{"compound": "amorphous InGaZnO4 cooled from the melt at 270 K/ps", "system": "Ga atom (neighbours O at 1.82, 1.86, 1.86 and 1.86 Å; nearest metal Zn at 2.97 Å; 4.38 Å from the defect) at an O vacancy (charge +1; the missing O was bonded to 2 In and 1 Zn; nearest metals Zn at 1.9 Å, In at 2.2 Å, In at 2.5 Å, Zn at 2.8 Å and Zn at 3.1 Å)", "method": "r2SCAN meta-GGA", "remark": "a learned potential made the glass; this form is never the stable one in HSE06", "spin-up minus spin-down s-electron count in the atomic PAW sphere [electrons]": 0.002, "p-projected spin density integrated over the atomic PAW sphere [electrons]": 0.002, "d-orbital spin population in the atom's PAW sphere [electrons]": 0.002}